First-principles data

AgAu$_{2}$GeSr [Imm2] | r²SCAN | mean Bader basin volume (Sr) 19.2 Å³ | mean Bader basin volume (Ag) 21.0 Å³ | mean Bader basin volume (Au) 26.0 Å³ | mean Bader basin volume (Ge) 18.9 Å³
CuNa$_{2}$Se$_{2}$ [Cmc2$_{1}$] | r²SCAN | mean Bader basin volume (Na) 9.7 Å³ | mean Bader basin volume (Cu) 15.1 Å³ | mean Bader basin volume (Se) 38.4 Å³
Fe$_{2}$Pd$_{9}$Te [P4/mmm] | r²SCAN | mean Bader basin volume (Fe) 10.8 Å³ | mean Bader basin volume (Pd) 15.7 Å³ | mean Bader basin volume (Te) 19.2 Å³
Te$_{3}$Ti$_{2}$ [P2$_{1}$/m] | r2SCAN+rVV10 | mean Bader basin volume (Ti) 11.7 Å³ | mean Bader basin volume (Te) 34.8 Å³
As$_{2}$Cu$_{2}$Li$_{2}$Sr [R$\bar{3}$m] | r²SCAN | mean Bader basin volume (Li) 3.5 Å³ | mean Bader basin volume (Sr) 19.0 Å³ | mean Bader basin volume (Cu) 18.4 Å³ | mean Bader basin volume (As) 30.8 Å³
Ag$_{5}$PdTe$_{6}$ [C2/m] | r2SCAN+rVV10 | mean Bader basin volume (Ag) 19.7 Å³ | mean Bader basin volume (Pd) 17.9 Å³ | mean Bader basin volume (Te) 28.7 Å³
Cl$_{4}$F$_{2}$Rb$_{3}$Ti [I4/mmm] | r2SCAN+U+rVV10 | mean Bader basin volume (Rb) 29.2 Å³ | mean Bader basin volume (Ti) 8.9 Å³ | mean Bader basin volume (Cl) 35.2 Å³ | mean Bader basin volume (F) 18.7 Å³
NbPd$_{7}$Pt$_{4}$ [P$\bar{1}$] | r²SCAN | mean Bader basin volume (Nb) 12.0 Å³ | mean Bader basin volume (Pd) 14.7 Å³ | mean Bader basin volume (Pt) 16.7 Å³
Cs2KAlSb2 [Ibam] | r2SCAN+rVV10 | mean Bader basin volume (Cs) 43.9 Å³ | mean Bader basin volume (K) 22.4 Å³ | mean Bader basin volume (Al) 12.0 Å³ | mean Bader basin volume (Sb) 57.6 Å³
Co$_{5}$GaMg$_{2}$Si$_{2}$ [P4/mbm] | r²SCAN | mean Bader basin volume (Mg) 5.4 Å³ | mean Bader basin volume (Co) 15.4 Å³ | mean Bader basin volume (Ga) 13.6 Å³ | mean Bader basin volume (Si) 12.4 Å³
NaHg2AlF8 [C2/m] | r²SCAN | mean Bader basin volume (Na) 8.8 Å³ | mean Bader basin volume (Hg) 18.5 Å³ | mean Bader basin volume (Al) 3.0 Å³ | mean Bader basin volume (F) 14.8 Å³
AuPdSn$_{2}$ [P$\bar{3}$m1] | r²SCAN | mean Bader basin volume (Pd) 19.6 Å³ | mean Bader basin volume (Au) 23.7 Å³ | mean Bader basin volume (Sn) 21.0 Å³
Co(NH$_{3}$)$_{3}$(CN)$_{3}$ [R$\bar{3}$] | r2SCAN+rVV10 | mean Bader basin volume (Co) 7.8 Å³ | mean Bader basin volume (C) 10.3 Å³ | mean Bader basin volume (N) 17.9 Å³ | mean Bader basin volume (H) 3.3 Å³
Nb$_{6}$RhV [Pm$\bar{3}$] | r²SCAN | mean Bader basin volume (Nb) 16.9 Å³ | mean Bader basin volume (V) 14.4 Å³ | mean Bader basin volume (Rh) 21.6 Å³
Nb$_{3}$Ta$_{4}$V [P4/mmm] | r²SCAN | mean Bader basin volume (Ta) 19.0 Å³ | mean Bader basin volume (Nb) 17.2 Å³ | mean Bader basin volume (V) 13.2 Å³
AlAu$_{4}$Ge [C2/c] | r²SCAN | mean Bader basin volume (Au) 21.5 Å³ | mean Bader basin volume (Al) 6.5 Å³ | mean Bader basin volume (Ge) 15.5 Å³
TaVW$_{3}$ [Cmcm] | r²SCAN | mean Bader basin volume (Ta) 14.4 Å³ | mean Bader basin volume (V) 10.4 Å³ | mean Bader basin volume (W) 17.9 Å³
Ca$_{9}$N$_{2}$Sb$_{3}$ [P$\bar{3}$m1] | r2SCAN+rVV10 | mean Bader basin volume (Ca) 15.3 Å³ | mean Bader basin volume (Sb) 53.1 Å³ | mean Bader basin volume (N) 19.1 Å³
Cl$_{9}$Nb$_{3}$Tl$_{2}$ [C2/m] | r2SCAN+rVV10 | mean Bader basin volume (Tl) 30.9 Å³ | mean Bader basin volume (Nb) 13.8 Å³ | mean Bader basin volume (Cl) 27.1 Å³
Ba$_{8}$CuO$_{24}$W$_{3}$Y$_{4}$ [I4/mmm] | r2SCAN+U | mean Bader basin volume (Ba) 23.0 Å³ | mean Bader basin volume (Y) 11.9 Å³ | mean Bader basin volume (Cu) 8.9 Å³ | mean Bader basin volume (W) 8.4 Å³ | mean Bader basin volume (O) 13.9 Å³
Zr3Mn2In [P4/mmm] | r²SCAN | mean Bader basin volume (Zr) 18.1 Å³ | mean Bader basin volume (Mn) 20.2 Å³ | mean Bader basin volume (In) 25.9 Å³
AuCuPdPt [P4mm] | r²SCAN | mean Bader basin volume (Pd) 14.7 Å³ | mean Bader basin volume (Pt) 16.9 Å³ | mean Bader basin volume (Cu) 10.4 Å³ | mean Bader basin volume (Au) 17.2 Å³
γ-HTi [P4$_{2}$/mmc] | r²SCAN | mean Bader basin volume (Ti) 13.5 Å³ | mean Bader basin volume (H) 6.2 Å³
RaGdSi4N7 [P63mc] | r²SCAN | mean Bader basin volume (Ra) 24.2 Å³ | mean Bader basin volume (Gd) 14.2 Å³ | mean Bader basin volume (Si) 3.5 Å³ | mean Bader basin volume (N) 15.6 Å³